Simulation summary

Crystal & Symmetry & observed & Functional & Result \\
\hline
Pd2AgZn & P4/mmm, tetragonal & - & MACE-MPA-0 (machine-learned potential) & Hill-averaged shear modulus GH 43.59 GPa; modulus of elasticity (Hill average) 116.7 GPa; single-crystal elastic constant C11 169.7 GPa; single-crystal elastic constant C12 80.78 GPa; single-crystal elastic constant C13 109.4 GPa; single-crystal elastic constant C33 141.2 GPa \\
Ti2BC & Amm2 & - & PET-MAD-S 1.6 (machine-learned potential) & Hill-averaged shear modulus GH 188.9 GPa; modulus of elasticity (Hill average) 436.4 GPa; Hill-averaged Poisson ratio 0.155; polycrystalline longitudinal sound velocity 9.600 km s⁻¹; transverse sound velocity vt of the polycrystalline aggregate 6.136 km s⁻¹; ΘD (elastic) 937.8 K \\
fcc yttrium & Fm-3m, cubic & Y (hcp, P63/mmc): shear modulus = 25.8 GPa, Young's modulus = 63.5 GPa (298 K) & PET-OMAD-S (machine-learned potential) & Hill-averaged shear modulus GH 23.21 GPa; modulus of elasticity (Hill average) 57.48 GPa; single-crystal elastic constant C11 57.34 GPa; single-crystal elastic constant C12 26.26 GPa; single-crystal elastic constant C44 30.37 GPa; largest normal-mode wavenumber at the simulation cell's Brillouin-zone center 129.2 1/cm \\
La2Rh & Pnnm & - & MACE-MPA-0 (machine-learned potential) & Hill-averaged shear modulus GH 14.49 GPa; modulus of elasticity (Hill average) 38.93 GPa; largest normal-mode wavenumber at the simulation cell's Brillouin-zone center 143.4 1/cm; Hill-averaged Poisson ratio 0.343; polycrystalline longitudinal sound velocity 3.096 km s⁻¹; transverse sound velocity vt of the polycrystalline aggregate 1.512 km s⁻¹ \\